crystal & space group & method & remark & ΔE$_{mix}$ vs. I$\bar{4}$m2 Zn$_3$Se$_2$Te and I$\bar{4}$m2 Zn$_3$Se$_2$S [meV/atom] \\
\hline
Zn$_6$Se$_4$TeS & C222 & hybrid DFT (HSE06) & doubtful: it includes the strain energy of another functional's geometry & 4.321 \\